First-principles data

cuprite red copper oxide, hydrogen interstitial paired with a vacancy on the oxygen sublattice, charge +1, atom: Cu with 1 H at 1.62 Å and 1 O at 1.90 Å, 1.6 Å from the defect / HSE06 ΔSCF on r2SCAN geometries (remark: such values missed their lab check, which had only other elements; the H fills the vacancy) / Cu 2p core-level shift (CLS) referenced to the ideal bulk crystal 1.27 eV